{"formula": "hexagonal AlNiP", "sg": "P-6m2, No. 187", "xc": "LDA", "volume [Å³ per atom]": 13}
{"formula": "LiMg2NTe", "sg": "P4/mmm", "xc": "optB86b-vdW", "calculated band gap [eV]": 1.0}
{"formula": "orthorhombic CdPtSn2O6", "sg": "Cmmm, No. 65", "case": "1.5 GPa", "xc": "HISS", "volume [Å³ per atom]": 12}
{"formula": "hexagonal RbAlSi", "sg": "P-6m2, No. 187", "xc": "r²SCAN", "remark": "without LO-TO splitting", "highest zone-center phonon frequency [cm⁻¹]": 440}
{"formula": "orthorhombic Na2PbI4", "sg": "Cmmm, No. 65", "case": "+1.2% biaxial strain parallel to (001)", "xc": "r²SCAN", "energy relative to the unstrained cell [meV/atom]": 0.781, "mean in-plane stress, positive in tension [GPa]": 0.261}
{"formula": "orthorhombic Sr2GeO4", "sg": "Ama2, No. 40", "xc": "LDA", "remark": "doubtful: it includes the strain energy of another functional's geometry", "formation energy [eV per atom]": -2.8}
{"formula": "ScCdPt2In2", "sg": "P-4m2", "xc": "PBEsol", "lowest optical phonon at the zone centre (negative if imaginary) [cm⁻¹]": 74.12}
{"formula": "monoclinic ordered K1.5Rb0.5AgSb", "sg": "Pm, No. 6", "xc": "r²SCAN", "mean electron effective mass [electron masses]": 0.39}
{"formula": "LuPd4In", "sg": "F-43m", "xc": "LDA", "volume [Å³ per atom]": 17}
{"formula": "TlSbF4", "sg": "C2", "case": "-1% biaxial strain in the (001) plane", "xc": "r²SCAN", "remark": "without LO-TO splitting", "highest zone-center phonon frequency [cm⁻¹]": 511}
{"formula": "orthorhombic Rh3PtAl4", "sg": "Pmmm, No. 47", "xc": "HSE12s", "density of states within about 0.2 eV of the Fermi level [states/eV per atom]": 0.216}
{"formula": "tetragonal ordered TiRhSb0.5As0.5", "sg": "P-4m2, No. 115", "xc": "r²SCAN", "lowest optical phonon at the zone centre (negative if imaginary) [cm⁻¹]": 116.5}
{"formula": "HfTiTaSn", "sg": "P4mm", "xc": "SOGGA", "volume [Å³ per atom]": 19}
{"formula": "orthorhombic TiZnNi6", "sg": "Cmmm, No. 65", "xc": "PBEsol", "elastic Debye temperature [K]": 452.1}
{"formula": "trigonal LiGaTe2", "sg": "P3m1, No. 156", "xc": "r2SCAN+rVV10", "lowest optical phonon at the zone centre (negative if imaginary) [cm⁻¹]": -69.26}
{"formula": "tetragonal Rb5AuI4", "sg": "I4/mmm, No. 139", "case": "+0.5% biaxial strain parallel to (001)", "xc": "optPBE-vdW", "calculated band gap [eV]": 3.1}